Calculated properties

Within GGA-PBE, the NaCl-type scandium phosphide (001) surface (15.9 Å film) is found to have a mean NN distance of 2.628 Å, a film thickness (nucleus to nucleus) of 13.44 Å and a shortest interatomic distance of 2.571 Å. Ge4CSi3 (P3m1) was studied in GGA-PBE, where its formation energy equals 0.3 eV per atom. The (101) surface of RhPb2 (I4/mcm) (6.7 Å film) was studied in GGA-PBE, where its surface energy equals 0.5 J m-2. the trigonal GeSi2C2Sn (11-20) surface (P3m1) (7.0 Å film) was studied in PET-MAD-S 1.6 (machine-learned potential), where its surface energy equals 1.2 J m-2. Within GGA-PBEsol, the (10-10) surface of ScAlN2 (R-3m) (4.4 Å film) is found to have an EA of 3.4 eV. the rock-salt lead selenide (001) surface (9.3 Å film) was studied in GGA-PBE, where its mean NN distance equals 3.012 Å, its film thickness (nucleus to nucleus) equals 6.098 Å and its shortest interatomic distance equals 2.975 Å. Experiment gives bulk Ge2Sb2Te5 (hexagonal, P-3m1) an optical gap of 0.5 eV. The (010) surface of Ge2Sb2Te5 (Cm) (6.1 Å film) was studied in WC, where its computed VBM–CBM gap equals 0.7 eV. Within SCAN, hexagonal Hf6FeSb2 (P-62m) is found to have a cell volume per atom of 20 A^3/atom. Within GGA-PBEsol, the monoclinic Ni3In2Bi2 (001) surface (C2/m) (15.4 Å film) is found to have a surface energy of 0.9 J m-2. rhombohedral NiO8ICl (R3) was studied in rVV10, where its CBM effective mass equals 0.65 m₀. Within GGA-PBEsol, the orthorhombic IrNi2Au (110) surface (Pmmm) (8.7 Å film) is found to have an electronic DOS in a window of about ±0.2 eV centered on the Fermi energy of 1.525 states/eV per atom, a spin polarization ratio near the Fermi energy of -22.40 % and a maximum site-projected spin moment of 0.501 μB. An ultrathin sheet of SnMgTiTe4 was studied in GGA-PBE, where its electronic DOS in a window of about ±0.4 eV centered on the Fermi energy equals 0.521 states/eV per atom, its spin polarization ratio near the Fermi energy equals 38.49 % and its maximum site-projected spin moment equals 0.484 μB. A V_P⁰ center (next to 2 Mo and 4 Ta) in orthorhombic TaWMoP3 (Amm2) (30-atom cell) was studied in GGA-PBEsol, where its electronic DOS in a window of about ±0.4 eV centered on the Fermi energy equals 0.453 states/eV per atom. Experimentally, SiC (4H, P63mc) has an electron affinity of 3.7 eV (approximate). the monoclinic silicon carbide (100) surface (C2/m) (10.0 Å film) was studied in r2SCAN+D3(BJ), where its EA equals 3.4 eV. Within PW91, the (110) surface of CoPt2Ni (Pmmm) (8.6 Å film) (remark: doubtful: it includes the strain energy of another functional's geometry) is found to have a surface energy of 1.8 J m-2. Within r2SCAN+rVV10, the hexagonal SrAu2 (11-20) surface (P6/mmm) (9.6 Å film) is found to have a work function φ of 3.5 eV.